Simulation summary

initially clean Si(100)-p(2×2) buckled-dimer surface with F at a coverage of 13.5 × 10¹⁴ cm⁻², one impact of a neutral 25 eV H atom, perpendicular impact on a slab at 0 K, lateral offsets of 0.72 Å from F lying 1.0 Å above the uppermost host atom and 1.81 Å from Si lying 0.2 Å below it, depth positive below that atom
functional: r2SCAN molecular dynamics
remark: one trajectory, not a mean
projectile kinetic energy at 5.7 fs: 23.51 eV
projectile kinetic energy at 6.6 fs: 23.57 eV
projectile kinetic energy at 12.5 fs: 9.77 eV
projectile kinetic energy at 15.4 fs: 23.29 eV
projectile kinetic energy at 25.3 fs: 21.10 eV
projectile kinetic energy at 34.7 fs: 21.50 eV

α-cristobalite SiO2(101) with 4.9 Si-H per nm², one impact of a neutral 25 eV Ar atom, incident along the normal, on a line that passes 0.66 Å from H 0.8 Å above the top and 1.16 Å from Si 0.5 Å below the top, slab at 0 K, depths below the host's highest atom, negative above it
functional: r2SCAN molecular dynamics
remark: the total energy wasn't well conserved; one trajectory, not a mean
projectile kinetic energy at 1.2 fs: 25.00 eV
projectile kinetic energy at 7.1 fs: 24.85 eV
projectile kinetic energy at 13 fs: 23.94 eV
projectile kinetic energy at 19 fs: 20.56 eV
projectile kinetic energy at 26.1 fs: 16.34 eV
projectile kinetic energy at 33.5 fs: 13.50 eV

clean Mo(110), one impact of a neutral 25 eV Ne atom, normal impact on a slab at 0 K, aimed 0.1 Å away from the topmost Mo, with a top Mo atom 0.10 Å off the incident axis and another Mo, 2.1 Å deep, 1.47 Å off it, signed depth from the topmost host atom, negative outward
functional: r2SCAN molecular dynamics
remark: one trajectory, not a mean
projectile kinetic energy at 28.7 fs: 11.84 eV
projectile kinetic energy at 34.7 fs: 12.18 eV
projectile kinetic energy at 40.8 fs: 12.22 eV